{"compound": "bare Ru(0001) slab", "system": "reaction Ta(NtBu)(NMe2)3 → C10H26N4Ta* + H* (by C-H scission; Ta(NtBu)(NMe2)3 = (tert-butylimido)tris(dimethylamido)tantalum) at a full inhibitor layer of butanethiol (bound by BuSH → C4H9S* + ½ H2; 5.7 per nm²), A = 1.57 nm², P = 10 Pa", "method": "transition-state theory on rev-vdW-DF2//r2SCAN+rVV10", "remark": "not checked against measurements; a surface atom is drawn up, over an unknown barrier; from a constrained structure, not a true saddle; the final products' energy is unknown; with estimated vibrations", "log10(r_net / s⁻¹) per site at 150 °C, competing reactions neglected": -65.2, "log10(r_net / s⁻¹) per site at 250 °C, competing reactions neglected": -54.1, "log10(r_net / s⁻¹) per site at 350 °C, competing reactions neglected": -46.6}
{"compound": "non-crystalline HfO2 with 6.7 surface OH groups per square nanometer", "system": "reaction O-H* + CoCp2 → O-Co(C5H5)* + CpH (CoCp2 = bis(cyclopentadienyl)cobalt), A = 1.19 nm², P = 10 Pa", "method": "transition-state theory on rev-vdW-DF2//r2SCAN+rVV10", "remark": "this method missed its lab check on sticking probabilities; a spin crossing wasn't calculated; its electronic state is in doubt; one patch of a glass that a learned potential made", "log10(r_net / s⁻¹) per site at 150 °C, competing reactions neglected": -8.3, "log10(r_net / s⁻¹) per site at 250 °C, competing reactions neglected": -6.9, "log10(r_net / s⁻¹) per site at 350 °C, competing reactions neglected": -5.9, "log10(r_net / s⁻¹) per site at 450 °C, competing reactions neglected": -5.1}
{"compound": "bare Cu(111) slab", "system": "reaction HfCl4 → HfCl3* + Cl* at a full inhibitor layer of isopropanol (bound by iPrOH → C3H7O* + ½ H2; 3.4 per nm²), A = 1.48 nm², P = 10 Pa", "method": "transition-state theory on rev-vdW-DF2//r2SCAN+rVV10", "remark": "not checked against measurements; from a constrained structure, not a true saddle; includes a rearrangement of the surface; the inhibitors move aside, over an unknown barrier; the top may be a constrained point on the way into the layer; with estimated vibrations", "log10(r_net / s⁻¹) per site at 150 °C, competing reactions neglected": -0.9, "log10(r_net / s⁻¹) per site at 250 °C, competing reactions neglected": -0.6, "log10(r_net / s⁻¹) per site at 350 °C, competing reactions neglected": -0.4}
{"compound": "hydroxylated h-La2O3(0001) with 10.0 OH nm⁻²", "system": "reaction [C6H6N]* + MoO2Cl2 → Cl* + [C6H6N]MoO2Cl at a full inhibitor layer of aniline (bound by aniline + OH* → C6H6N* + H2O; 3.3 per nm²), A = 1.20 nm², P = 10 Pa", "method": "transition-state theory on rev-vdW-DF2//r2SCAN+rVV10", "remark": "not checked against measurements; from a constrained structure, not a true saddle; other bonds change too; the constraint may raise the top; the separated products may be too high; the slab has a lower form; the surface has many forms, and lower ones may exist; with estimated vibrations", "log10(r_net / s⁻¹) per site at 250 °C, competing reactions neglected": -1.3, "log10(r_net / s⁻¹) per site at 400 °C, competing reactions neglected": -1.3, "log10(r_net / s⁻¹) per site at 550 °C, competing reactions neglected": -1.3}
{"compound": "amorphous Si2N2O with 1.7 NH2, 3.4 OH and 3.4 NH per nm²", "system": "reaction N-H* + Hf(NMe2)4 → N-Hf(NMe2)3* + HNMe2 (Hf(NMe2)4 = tetrakis(dimethylamido)hafnium) at a full inhibitor layer of (dimethylamino)trimethylsilane (bound by SiMe3(NMe2) + H* → SiC3H9* + C2H7N; 2.5 per nm²), less one molecule per cell,, 1.18 nm² cell, gas at 10 Pa", "method": "transition-state theory on ωB97M-V//r2SCAN+rVV10", "remark": "not checked against measurements; its edge-sharing tetrahedra may be unusually reactive; one patch of a glass that a learned potential made; the slab has a lower form; with estimated vibrations", "log10(r_net / s⁻¹) per site at 150 °C, competing reactions neglected": -15.6, "log10(r_net / s⁻¹) per site at 250 °C, competing reactions neglected": -14.4, "log10(r_net / s⁻¹) per site at 350 °C, competing reactions neglected": -13.6}
{"compound": "hydroxylated wurtzite ZnO(0001), with 5.6 bridging OH per nm²", "system": "reaction O-H* + Ru(EtCp)2 → O-Ru(EtCp)* + EtCpH (Ru(EtCp)2 = bis(ethylcyclopentadienyl)ruthenium) at a full inhibitor layer of (dimethylamino)trimethylsilane (bound by SiMe3(NMe2) + H* → SiC3H9* + C2H7N; 2.8 per nm²), less one molecule per cell,, 1.44 nm² cell, gas at 10 Pa", "method": "transition-state theory on optB88-vdW//r2SCAN+rVV10", "remark": "not checked against measurements; an unconfirmed saddle; the polar slab has an unscreened field; the separated products may be too high; with estimated vibrations", "log10(r_net / s⁻¹) per site at 150 °C, competing reactions neglected": -14.5, "log10(r_net / s⁻¹) per site at 250 °C, competing reactions neglected": -12.0, "log10(r_net / s⁻¹) per site at 350 °C, competing reactions neglected": -10.3}
{"compound": "bare W(110)", "system": "reaction Hf(NMe2)4 → Hf(NMe2)3* + NMe2* (Hf(NMe2)4 = tetrakis(dimethylamido)hafnium) at a full inhibitor layer of butanethiol (bound by BuSH → C4H9S* + ½ H2; 6.1 per nm²), 1.48 nm² cell, gas at 10 Pa", "method": "transition-state theory on rev-vdW-DF2//r2SCAN+rVV10", "remark": "not checked against measurements; from a constrained structure, not a true saddle; the final products' energy is unknown; with estimated vibrations", "log10(r_net / s⁻¹) per site at 150 °C, competing reactions neglected": -111.3, "log10(r_net / s⁻¹) per site at 250 °C, competing reactions neglected": -91.4, "log10(r_net / s⁻¹) per site at 350 °C, competing reactions neglected": -77.8}
{"compound": "amorphous Si3N4 surface with 4.3 NH2 nm⁻² and 4.3 NH nm⁻²", "system": "reaction [C9H21NO3Si]H* + Hf(NMe2)4 → [C9H21NO3Si]Hf(NMe2)3* + HNMe2 (Hf(NMe2)4 = tetrakis(dimethylamido)hafnium) at a full inhibitor layer of (3-aminopropyl)triethoxysilane (bound by APTES → SiC9H22NO3* + H*; 1.7 per nm²), A = 1.16 nm², P = 10 Pa", "method": "transition-state theory on rev-vdW-DF2//r2SCAN+rVV10", "remark": "not checked against measurements; an unconfirmed saddle; its edge-sharing tetrahedra may be unusually reactive; one patch of a glass that a learned potential made; the reference layer relaxed to a lower form; the separated products may be too high; the slab has a lower form; with estimated vibrations", "log10(r_net / s⁻¹) per site at 150 °C, competing reactions neglected": -9.8, "log10(r_net / s⁻¹) per site at 250 °C, competing reactions neglected": -9.4, "log10(r_net / s⁻¹) per site at 350 °C, competing reactions neglected": -9.1}
{"compound": "bare Co(0001)", "system": "reaction MoCl5 → MoCl4* + Cl* at a full inhibitor layer of trimethoxy(propyl)silane (bound by Si(nPr)(OMe)3 → SiC6H15O3* + ½ H2; 1.4 per nm²), less one molecule per cell,, 1.47 nm² cell, gas at 10 Pa", "method": "transition-state theory on rev-vdW-DF2//r2SCAN+rVV10", "remark": "not checked against measurements; an unconfirmed saddle; its electronic state is in doubt; other bonds change too; the product can fall back, so it assumes a further step that takes 1 s; with estimated vibrations", "log10(r_net / s⁻¹) per site at 250 °C, competing reactions neglected": 4.1, "log10(r_net / s⁻¹) per site at 400 °C, competing reactions neglected": 3.9, "log10(r_net / s⁻¹) per site at 550 °C, competing reactions neglected": 3.4}
{"compound": "wz-CoO(0001) with 5.7 bridging OH nm⁻², as a model of the native oxide on cobalt", "system": "reaction Ru(tmm)(CO)3 → C7H5O3Ru* + H* (by C-H scission, and then H2O leaves to the gas; Ru(tmm)(CO)3 = tricarbonyl(trimethylenemethane)ruthenium) at a full inhibitor layer of 3-hexyne (bound by hexyne + H* → C6H11*; 2.8 per nm²), less one molecule per cell,, A = 1.40 nm², P = 10 Pa", "method": "transition-state theory on HSE06-D3(BJ)//r2SCAN+rVV10", "remark": "not checked against measurements; from a constrained structure, not a true saddle; the highest top is that of the by-product's leaving; the true top may be higher; with estimated vibrations", "log10(r_net / s⁻¹) per site at 150 °C, competing reactions neglected": -17.8, "log10(r_net / s⁻¹) per site at 250 °C, competing reactions neglected": -14.5, "log10(r_net / s⁻¹) per site at 350 °C, competing reactions neglected": -12.3}
{"compound": "non-crystalline SiO2 with 4.1 surface OH groups per square nanometer", "system": "reaction Ru(PhEt)(Et-chd) → Ru(PhEt)* + Et-chd (Ru(PhEt)(Et-chd) = (1-ethyl-1,4-cyclohexadiene)(ethylbenzene)ruthenium) at a full inhibitor layer of (dimethylamino)trimethylsilane (bound by SiMe3(NMe2) + H* → SiC3H9* + C2H7N; 2.8 per nm²), less one molecule per cell,, A = 1.45 nm², P = 10 Pa", "method": "transition-state theory on r2SCAN+rVV10", "remark": "not checked against measurements; a spectator ligand has slipped on or left its metal; from a constrained structure, not a true saddle; one patch of a glass that a learned potential made; the constraint may raise the top; the slab has a lower form; the true top may be higher; with estimated vibrations", "log10(r_net / s⁻¹) per site at 150 °C, competing reactions neglected": -26.0, "log10(r_net / s⁻¹) per site at 250 °C, competing reactions neglected": -21.5, "log10(r_net / s⁻¹) per site at 350 °C, competing reactions neglected": -18.4}
{"compound": "AlN(0001), with NH2 on three in four of the top Al atoms and NH3 on the rest, carrying the product of N-H* + Ru(EtCp)(NC4H4) → N-Ru(EtCp)* + pyrrole", "system": "reaction Ru(EtCp)* + H2 → RuH(EtCp)* + H* (with that H on an atom that held the fragment), A = 1.00 nm², P = 10 Pa", "method": "transition-state theory on optB88-vdW//r2SCAN+rVV10", "remark": "not checked against measurements; the polar slab has an unscreened field; the precursor's own reaction is doubtful; the product can fall back, so it assumes a further step that takes 1 s", "log10(r_net / s⁻¹) per site at 150 °C, competing reactions neglected": -13.2, "log10(r_net / s⁻¹) per site at 250 °C, competing reactions neglected": -12.8, "log10(r_net / s⁻¹) per site at 350 °C, competing reactions neglected": -12.5, "log10(r_net / s⁻¹) per site at 450 °C, competing reactions neglected": -12.3}